Simulation summary

| compound | symmetry | system | method | remark | result |
|---|---|---|---|---|---|
| TaWSi4(110) surface | P4/mmm | 6.8 Å film | HSE06 | doubtful: it includes the strain energy of another functional's geometry | surface energy σ 2.56 J/m^2 |
| Cs2YbBr3Cl | Immm | - | r2SCAN | - | D_calc 4.370 g/cc; average nearest-neighbor distance ⟨d_NN⟩ 3.017 Å; unit-cell edge length a 5.333 Å; b-axis length 5.611 Å; unit-cell parameter c 18.13 Å; mean Cl NN distance 2.667 Å |
| La4InCl5 | C2/m | neutral point defect V_Cl (site 2 of 3), 30-atom cell, from the pure elements | r2SCAN | - | formation enthalpy 4.57 eV |
| MgMnAu2 | P4/mmm | - | r2SCAN | - | lowest optical phonon frequency at Γ (imaginary shown as negative) 65.26 cm⁻¹ |